Calculated properties

| Crystal | Symmetry | Case | Functional | Ionization potential [eV] |
|---|---|---|---|---|
| BF7Sn2 | Pnma, no. 62 | (001) surface, Sn-terminated, with F beneath, from the bulk band edges | hybrid DFT (HSE06) | 7.2 |